Compound & Space group & System & Theory & Remark & Result \\
\hline
K$_{2}$SbH & I4mm & - & r²SCAN+rVV10 & - & heat of formation -0.43 eV per atom \\
Zr$_{15}$N$_{16}$(001) surface & Pmma & - & r2SCAN meta-GGA & on the first side of (001), next to Zr & r2SCAN E$_{act}$ for surface dissociation of CH$_{4}$ (gas-phase initial state) 0.56 eV; activation barrier E$_{a}$ for CH$_{4}$(ads) dissociation calculated with the r2SCAN functional 0.74 eV; r2SCAN transition-state energy for CH$_{4}$ dissociation 0.56 eV; r2SCAN energy of CH$_{4}$ fragments coadsorbed on neighboring sites -1.48 eV \\
NaSn$_{2}$I$_{3}$Br$_{2}$ & Cmcm & - & HSE06 hybrid DFT & - & computed minimum direct band gap 1.90 eV \\
Al$_{4}$HfS$_{8}$ & P2/m & - & DD-r²SCANH with spin-orbit coupling & - & DD-r2SCANH minimum direct gap minus fundamental gap 0.00 eV \\
beta-WP$_{2}$(010) surface & - & - & r2SCAN meta-GGA & - & r2SCAN E$_{ads}$(H$_{2}$, molecular) -0.31 eV \\
LuAlF$_{6}$ & R$\bar{3}$ & - & r2SCAN meta-GGA & - & B$_{0}$ 14 GPa \\
KLuO$_{2}$ & R$\bar{3}$m & - & HSE06 hybrid DFT & - & computed minimum direct band gap 5.55 eV \\
NaCuHgHfO$_{4}$ & P2/c & - & HSE06 hybrid DFT & - & computed minimum direct band gap 3.22 eV; ρ$_{calc}$ 7.31 g cm⁻³; E$_{compound}$ − E$_{competing}$ phases 36 meV/atom \\
Mn2Os3Si & P-62m & (0001) surface & r2SCAN meta-GGA & - & surface energy per unit area 1.99 J/m^2 \\
CaHg$_{2}$O$_{2}$ & P6$_{3}$/mmc & - & r2SCAN meta-GGA & - & heat of formation -1.50 eV per atom \\
MgCu$_{3}$ & R$\bar{3}$m & - & r2SCAN meta-GGA & - & heat of formation -0.06 eV per atom \\
half-Heusler TiRhSb & - & - & r2SCAN meta-GGA & - & ρ$_{calc}$ 7.96 g cm⁻³; cohesive energy 5.16 eV per atom \\